First-principles data

We ran MS2 on Rb2LiBiF6 (Fm-3m) and found that its calculated smallest direct gap is 5.356 eV.
Experiment gives Cu2HgGeS4 (high-temperature orthorhombic, Pmn21) at ambient pressure a band gap of 1.6 eV. When wurtzstannite Cu2HgGeS4 (4 GPa) is calculated with DFT-HSE06, the calculated smallest direct gap is 1.449 eV.
When Ag4SnSiS2Te4 (Cm) ([010] axis strained uniaxially by +2.4%) is calculated with DFT-HSE06, the calculated smallest direct gap is 1.112 eV, the energy relative to the unstrained cell is 1.839 meV/atom and the uniaxial stress, positive in tension is 0.691 GPa.
When C10H4F3NO2S (P21/c) (2 GPa) is calculated with DD-r2SCANH, the calculated smallest direct gap is 5.107 eV.
We ran B1WC on Ga2SeSTe (Cc) (sheared by +1.5% between the [010] and [001] axes) and found that its calculated smallest direct gap is 2.824 eV and its median energy of the optical transitions is 5.963 eV.
When LiLa2NbO6 (P21/c) (+2.4% biaxial strain in the (001) plane, other dimensions held) is calculated with DFT-HSE06, the calculated smallest direct gap is 5.238 eV, the energy relative to the unstrained cell is 9.386 meV/atom and the mean in-plane stress, positive in tension is 4.996 GPa.
When C4H4I2HgN2 (C2/c) is calculated with rVV10, the calculated smallest direct gap is 1.402 eV.
Experiment gives In4Te3 (Pnnm) a band gap of 0.48 eV (In4Se3 type, orthorhombic, direct). When In4Te3 (Pnnm) is calculated with optPBE-vdW, the calculated smallest direct gap is 0.178 eV.